F + Ne system (two neutral atoms in free space), μ < 0 if Ne is δ−, lowest-energy electronic solution found | scalar-relativistic r2SCAN | dipole moment (0.7 Å apart) -1.86 D | dipole moment (0.8 Å apart) -2.01 D | dipole moment (0.9 Å apart) -2.19 D | dipole moment (1 Å apart) -3.18 D | dipole moment (1.1 Å apart) 0.54 D | dipole moment (1.2 Å apart) 1.73 D
amorphous In-Ga oxide (In:Ga = 1:1), Ga atom (neighbours O at 1.84, 2.00, 2.00 and 2.05 Å; H at 1.64 Å; nearest metal In at 3.29 Å; 1.64 Å from the defect) at an O vacancy holding one H (charge -1; as H on metal; the missing O was bonded to 1 In and 2 Ga; nearest metals In at 1.5 Å, Ga at 1.7 Å, Ga at 2.7 Å, Ga at 3.5 Å and In at 3.7 Å) | LAK on r2SCAN geometries (remark: such values missed their lab check; a learned potential made the glass; metals trap two of the electrons, and in HSE06 such forms are almost never as stable as charge +1) | quadrupole coupling C_Q of ⁷¹Ga 13.3 MHz | field-gradient asymmetry η 0.78
Ru in place of one Si atom 2.7 Å below the Si-terminated IrSi(011) surface, axes b < a < c | RPBE on rescaled rev-vdW-DF2 geometries (remark: the same calculation in rev-vdW-DF2 missed its lab check on pure metals; a whole plane shifted sideways, so it may depend on the slab's size; reference state: a whole plane shifted sideways, so it may depend on the slab's size) | segregation energy (from the like site 4.5 Å deep, negative if this site is favored) 0.32 eV
wurtzite ZnO (space group P63mc, No. 186), Co substituting for Zn, charge q = +1, electron spin 2, symmetry ≈ Cs | PBEsol on HSE06 geometries (remark: not a gapped ground state in this method) | net spin on all the Co atoms 2.86 electrons | net spin on all the O atoms 1.00 electrons | net spin on all the Zn atoms 0.14 electrons
gas-phase ligand exchange Ir(CH2CHCHCH2)Cp + AlH3 → IrH(CH2CHCHCH2) + AlH2Cp | ωB97M-V//ωB97X-D3(BJ) | Eckart tunneling factor at the highest transition state (100 °C) 1 | Eckart tunneling factor at the highest transition state (200 °C) 1 | Eckart tunneling factor at the highest transition state (300 °C) 1 | Eckart tunneling factor at the highest transition state (400 °C) 1
silanol-terminated SiO2(101) in the α-cristobalite structure, α_OH = 4.9 OH/nm² (single silanols only), reaction O-SiH2(NHtBu)* + H → O-SiH2* + tBuNH2 (ligand's removal by a hydrogen atom; following O-H* + SiH2(NHtBu)2 → O-SiH2(NHtBu)* + tBuNH2; the grafted Si is bonded to one O of the surface), 1.63 nm² supercell | r2SCAN+rVV10 (remark: the saddle covers only part of the step) | zero-point correction to the activation barrier (from the adsorbed state) 0.09 eV | zero-point correction to the transition-state energy (relative to the separated reactants) 0.12 eV
bare (0001) face of ruthenium, iodoethane adsorbed, surface cell area 1.01 nm² | RPBE//r2SCAN+rVV10 (remark: not checked against measurements) | molecular adsorption energy (negative if bound) -0.40 eV
m-phase ZrO2 (P21/c) containing yttrium at 6.25% and niobium at 6.25% of all cations, epitaxial constraint: polar phase (001), biaxial strain -2%, orientation of lowest energy for this phase, 1 SQS, Zr28Y2Nb2O64 | HSE06 on r2SCAN+rVV10 geometries (remark: not checked against measurements) | highest filled level relative to the polar Pca21 film's (aligned at the anions) -0.12 eV | lowest empty level relative to the polar Pca21 film's (aligned at the anions) -0.08 eV
gaseous Ti(OiPr)3, name: triisopropoxotitanium | binary-encounter-Bethe (BEB) theory on Hartree-Fock orbitals with an ωB97M-V threshold (remark: not checked against measurements; Hartree-Fock's electronic state may differ from DFT's) | total electron-impact ionization cross section at 8 eV 0.0896 Å² | total electron-impact ionization cross section at 10 eV 0.242 Å² | total electron-impact ionization cross section at 12 eV 0.568 Å² | total electron-impact ionization cross section at 15 eV 2.65 Å² | total electron-impact ionization cross section at 20 eV 9.06 Å² | total electron-impact ionization cross section at 30 eV 19.2 Å²
rutile TiO2 with 2 Al for Ti and 1 O vacancy in 16 formula units, lowest arrangement found, (100) film at -2% biaxial strain, space group Cm, the ideal rutile cell's axes | DFT-PBEsol (remark: not checked against measurements; the rutile cell can't hold a distortion that may lower it) | lattice constant a 4.691 Å | lattice constant b 4.488 Å | lattice constant c 2.874 Å | volume per formula unit 30.25 Å³ | largest deviation of a cell angle from 90° 1.2 degrees
the gas-phase reaction SiI3CH2CHCH2 → SiI2CHCHCH2 + HI | ωB97M-V//PBE0-D3(BJ) (remark: this method missed its lab check on main-group barriers) | activation enthalpy at 298 K (one step) 301.5 kJ/mol
bare NiSi(010), in the setting Pnma, whose b is the shortest axis, Br atom (bonded to Si of the surface; one of 2 alike) of reacted Br2 (split into 2 × Br (on Si)), coverage 0.89 per nm² | r2SCAN on r2SCAN+rVV10 geometries (remark: the thin slab distorts; the surface is metastable, as it has a lower form; other products may be lower) | Bader charge of Br (ground state) -0.67 e | Bader charge of Br (with the core hole, counting its charge) -0.04 e | adsorbate's gain of Bader electrons with the core hole (which overstates the charge transfer) 0.40
dissociation step [Ni(OH)2(H2O)4]⁺ = [Ni(OH)3(H2O)3] + H⁺ (aqueous) | LC-ωPBE-D3(BJ)/SMD//B3LYP-D4 with no outer waters and a literature proton hydration energy (remark: the same calculation in ωB97M-V/SMD missed its lab check; the method's mean absolute error on like measurements is 4.1 log units) | pKa at 25 °C 6.3
bare α-Al2O3(0001), C atom (in C3H9OSi; bonded to 3 H and O) of reacted SiMe3(OMe) (split into C3H9OSi (on Al and O) and CH3 (on Al)), coverage 0.73 per nm² | r2SCAN ΔSCF on r2SCAN+rVV10 geometries (remark: not checked against measurements; other products may be lower) | core-level C 1s binding-energy shift (relative to C bonded to 3 H and O in gaseous SiMe3(OMe)) 0.10 eV | initial-state part of the C 1s shift (relative to C bonded to 3 H and O in gaseous SiMe3(OMe)) 1.04 eV | final-state (screening) part of the C 1s shift (relative to C bonded to 3 H and O in gaseous SiMe3(OMe)) -0.94 eV
LaF3(0001) facet, reaction La(OiPr)* + F* + iPrOH(g) → La(OiPr)2* + HF(g) at a top La atom (originally bonded to 9 F), 1.33 nm² supercell | RPBE//r2SCAN+rVV10 (remark: not checked against measurements) | reaction energy of the ligand's uptake 1.13 eV
solution-phase oxidation by HO2⁻ of the Si–Ge linkage in SiH2(OH)–Ge(GeH3)3 (a cluster mimicking SiGe, with water as solvent), 3 more waters included explicitly, 1 mol dm⁻³ etchant, oxidation proceeds stepwise | PBE0-D3(BJ)/SMD//B3LYP-D4 (remark: this method missed its lab check) | Gibbs energy of the reactant complex relative to the separated reactants (25 °C) -11.0 kJ/mol | Gibbs energy of the first transition state relative to the separated reactants (Si-O forms, 25 °C) 23.9 kJ/mol | Gibbs energy of the intermediate relative to the separated reactants (adduct, 25 °C) -5.7 kJ/mol | Gibbs energy of the second transition state relative to the separated reactants (Ge-O forms, Si-Ge breaks, O-O breaks and H transfer, 25 °C) 5.2 kJ/mol | Gibbs energy of the product complex relative to the separated reactants (25 °C) -426.5 kJ/mol
dimer-reconstructed Si0.5Ge0.5(100) bearing OH on Si and H on Ge in all dimers, in an alternating left-right pattern along the row, C atom (in C2H4O2; bonded to 3 H and C) of reacted acetic acid (inserted into a surface Ge-Si bond), adsorbed at an areal density of 0.82/nm² | r2SCAN ΔSCF on r2SCAN+rVV10 geometries (remark: one random arrangement of the alloy; other products may be lower) | core-level C 1s binding energy (from the vacuum level of the adsorbate-free surface, calibrated to one measured line) 289.39 eV
thermal (plasma-free) ALD of Mo on Mo(321), MoF6 + N2H4 chemistry, doses: 10 Pa for 2 s then 100 Pa for 10 s, with 5 s purges | a mean-field microkinetic model on RPBE//rev-vdW-DF2 (worse than guessing on published processes) (remark: this model missed its lab check; every site acts as a step edge in the model; saturation is unsure, as dense layers rebuild the surface; etching; that may be false, as this functional puts deposition too far uphill) | net Mo growth per cycle (300 °C) -1.0 atoms/nm² | net Mo growth per cycle (400 °C) -48000 atoms/nm²
DB_In (back bonds to 2 P + 1 O) near the Al2O3/InP interface on the In-terminated (001) face of InP, 0.4 Å into the InP from interface 2, the lower cation-terminated (001) face of InP against Al2O3, total charge 0, reaction: In• + H2 → In-H + H | DFT-HSE06 (remark: one path at one site in one model; the released atom ends up bonded, not free; an end point may not be fully relaxed; may include a change elsewhere in the stack; not checked against measurements) | reaction energy from separated reactants to separated products 1.87 eV
zinc-blende GaAs, pair made of the As vacancy and the Ga vacancy, charge -2, atom: As with 3 Ga at 2.41 to 2.42 Å, 2.2 Å from the defect | PBEsol ΔSCF on r2SCAN geometries (remark: such values missed their lab check; one k-point can split like atoms by about 0.3 eV) | core-level As 3d binding-energy shift (relative to the perfect crystal) -1.09 eV
gaseous TeHF, name: fluorohydridotellurium | r2SCAN-D4//ωB97X-D3(BJ) (remark: not checked against measurements) | vertical ionization energy 9.09 eV | adiabatic ionization energy 9.06 eV | vertical electron affinity 0.67 eV | anion vertical detachment energy 2.11 eV
bare (111) face of rhodium, HfCl4 adsorbed, surface cell area 0.99 nm² | transition-state theory on r2SCAN+rVV10 (remark: r2SCAN+rVV10's magnetism here may be an artefact) | Arrhenius activation energy of molecular desorption (250 °C) 2.57 eV | log10 of the prefactor of molecular desorption in s⁻¹ (250 °C) 17.1 | log10 of the rate constant of molecular desorption in s⁻¹ (150 °C) -13.5 | log10 of the rate constant of molecular desorption in s⁻¹ (250 °C) -7.7 | log10 of the rate constant of molecular desorption in s⁻¹ (350 °C) -3.7 | log10 of the rate constant of molecular desorption in s⁻¹ (450 °C) -0.9
Si(100)-(2×1), with one Cl on each dimer atom, C atom (in C11H13Hf; bonded to 3 H and Hf) of reacted HfCp2Me2 (split into C11H13ClHf (with Cl from the slab, with no bond to the surface) and CH3 (on Si)), coverage 0.85 per nm² | HSE06 ΔSCF on r2SCAN+rVV10 geometries (remark: not checked against measurements; other products may be lower) | core-level C 1s binding-energy shift (relative to C bonded to 3 H and Hf in gaseous HfCp2Me2) -0.32 eV
gaseous Rh(acac)(cod), name: (acetylacetonato)(1,5-cyclooctadiene)rhodium | ωB97M-V//ωB97X-D3(BJ) | change in the cation's energy on relaxing from the neutral's geometry -0.27 eV